Sn₂Hf₄SiGeO₁₆ (#115) by DFT-r2SCAN → lattice constant a 6.689 angstrom, cell length c 6.460 angstrom, ρ 7.516 g/cc, avg. NN distance rNN 1.857 angstrom
Na₂K₃Cl₅ (#71), under uniaxial strain of +1% in the [010] direction by DFT-PBEsol → lattice constant a 4.161 angstrom, unit-cell parameter b 6.113 angstrom, cell length c 21.23 angstrom, ρ 2.094 g/cc, avg. NN distance rNN 2.904 angstrom, shortest bond length from Cl to its first coordination sphere 2.777 angstrom
Al₂Cu₉Ru (#164), 2.5 GPa by DFT-r2SCAN → lattice constant a 4.073 angstrom, cell length c 9.972 angstrom, ρ 8.427 g/cc, avg. NN distance rNN 2.464 angstrom, shortest bond length from Cu to its first coordination sphere 2.440 angstrom, maximum distance from Cu to its first-shell neighbors 2.886 angstrom
ZrNbCN (#123) by DFT-PBEsol → lattice constant a 3.168 angstrom, cell length c 4.535 angstrom, ρ 7.667 g/cc, avg. NN distance rNN 2.240 angstrom, shortest bond length from Nb to its first coordination sphere 2.240 angstrom, maximum distance from Nb to its first-shell neighbors 2.267 angstrom
V₂Nb₃TaC₆ (#12), under uniaxial strain of +0.8% in the [010] direction by DFT-PBEsol → lattice constant a 10.15 angstrom, unit-cell parameter b 3.108 angstrom, cell length c 8.694 angstrom, ρ 8.473 g/cc, avg. NN distance rNN 2.137 angstrom, shortest bond length from Nb to its first coordination sphere 2.173 angstrom
MnNi₃Mg₃O₈ (#166) by PBE+U → lattice constant a 5.980 angstrom, cell length c 14.50 angstrom
YBiMn2O6 (R3) by PBE+U → lattice constant a 5.559 angstrom, cell length c 14.74 angstrom
β-GaAlO3 (C2/m) by DFT-PBE → lattice constant a 12.16 angstrom, unit-cell parameter b 2.992 angstrom, cell length c 5.785 angstrom, ρ 4.710 g/cc, avg. NN distance rNN 1.866 angstrom, conventional-cell β 104.3 degrees